Simulation summary

Ga2AlN2P [P3m1]
functional: DFT (r2SCAN)
lattice parameter a: 3.363 angstrom
length of lattice vector c: 8.458 angstrom
density ρ: 4.520 g/cm3
avg. NN distance rNN: 2.018 angstrom
d_min(Ga–first shell): 1.959 angstrom
maximum first-shell Ga–neighbour separation r_max: 2.025 angstrom

PbLi2GeS3Se [Cm, #8]
functional: DFT-PBEsol
reciprocal of the direction-averaged inverse hole effective mass: 0.696 m_0

AgLa2LiO2Te2 [P-4m2, #115]
functional: EV93
reciprocal of the direction-averaged inverse hole effective mass: 0.478 m_0

RuRh2Al3 [P-3m1]
functional: HISS
mean density of states in a window of roughly ±0.2 eV centred on EF: 0.150 states/eV per atom